{"compound": "NaAgTlPO4", "space_group": "I-4", "method": "DFT (LDA)", "effective mass of electrons [mₑ]": 0.62}
{"compound": "trigonal PoBiBr", "space_group": "P3m1", "system": "+3% axial strain in the [11-20] direction", "method": "MS1", "effective mass of electrons [mₑ]": 0.14}